First-principles data

r²SCAN run on Cu1 Hg2 In1 S4 [Cm], under biaxial strain of -3.6% in the (100) plane finished: a = 15.35 Å, lattice parameter b = 3.893 Å, lattice parameter c = 6.709 Å, ρ = 6.520 g/cc, mean nearest-neighbour distance = 2.375 Å, min. S–1NN distance = 2.257 Å
DFT-LDA run on Bi2 Cd1 Sn1 [P4/mmm] finished: electronic DOS in a window of about ±0.2 eV centered on the Fermi energy = 0.554 states/eV per atom, Fermi velocity averaged over the Fermi surface = 8.261 10⁵ m/s
GGA-PBEsol run on As1 Fe1 Ni5 [P4/mmm], P = 5 GPa finished: average volume per atom = 11 Å³ per atom
r²SCAN run on Bi2 Se3 [R3̄] finished: calculated minimum direct energy gap = 1.044 eV [observed: Bi2 Se3 (tetradymite, R-3m): band gap 0.27 eV (298 K)]
r²SCAN run on La4Ir3Zn [Pmm2], +1.5% uniaxial strain along [100] finished: a = 4.096 Å, lattice parameter b = 4.429 Å, lattice parameter c = 10.95 Å, ρ = 10.01 g/cc, mean nearest-neighbour distance = 2.846 Å, min. La–1NN distance = 2.819 Å
HSE run on CaTiBr5 [C2/c] (remark: doubtful) finished: electron effective mass = 3.00 m_0
HSE03 run on S [P2₁/c] finished: calculated minimum direct energy gap = 3.139 eV
GGA-PBEsol run on Fe2 Ni1 Se4 [C2/m], under biaxial strain of -2.25% in the (001) plane finished: net spin moment = 0.2 μB/atom
r²SCAN run on Ni3 Si1 [Fm3̄m] finished: calculated bandgap energy = 0.0 eV [observed: Ni3 Si1 (Pm-3m): band gap 0 eV (metallic, no gap)]
MACE-MPA-0 (machine-learned potential) run on Ca1 Mg1 P4 Pb2 [Aem2] finished: transverse sound velocity vt of the polycrystalline aggregate = 1.222 km s⁻¹, Debye temperature from elastic constants = 134.4 K
DD-RSH-CAM run on Mo1 Se6 W2 [P6̄m2], P = 1 GPa finished: calculated minimum direct energy gap = 1.785 eV
r2SCAN+D3(BJ) run on tetradymite-type Sb2SeTe2 [R-3m] finished: formation energy from the elements = -0.2 eV per atom
GGA-PBEsol run on Lu1 Po1 [P6₃/mmc] finished: B0 = 57 GPa
HSEsol run on F6 Mg1 Sn1 [P4/mmm], ordered P4/mmm structure with 67% unlike-atom pairs finished: calculated bandgap energy = 5.2 eV
r2SCAN+rVV10 run on Br2 Pd1 S6 [P1̄], [001] axis strained uniaxially by +1% finished: maximum first-shell bond length around sulfur = 2.296 Å, mean transverse normal strain = -0.371 %
RPA@r2SCAN run on InSbSe2 [R3m] finished: formation energy from the elements = -0.3 eV per atom